With PET-MAD-S 1.6 (machine-learned potential), we obtain for MgK2ZnH5F (I4mm) an isotropic shear modulus μ (Hill approximation) of 28.38 GPa, a modulus of elasticity (Hill average) of 69.14 GPa, a maximum zone-centre vibrational frequency of the computational cell of 1397 1/cm, a Poisson's ratio from the Hill-averaged bulk and shear moduli of 0.218, a polycrystalline longitudinal sound velocity of 5.490 km s⁻¹ and a polycrystalline transverse sound velocity of 3.296 km s⁻¹.